compound, system, theory, remark, ⁷¹Ga NMR quadrupolar coupling parameter C_Q [MHz], asymmetry η_Q of the quadrupole coupling tensor
amorphous InGaZnO4 (cooled at 3 K/ps), "Ga atom (bonded to 5 O; 2.74 Å from the defect) at an O vacancy holding one H (charge +1; as H on metal; the missing O was bonded to 3 In and 1 Zn; nearest metals In at 2.1 Å, In at 2.1 Å, In at 2.5 Å, Zn at 2.7 Å and Ga at 3.1 Å)", r2SCAN, such values missed their lab check; a learned potential made the glass, 20.9, 0.23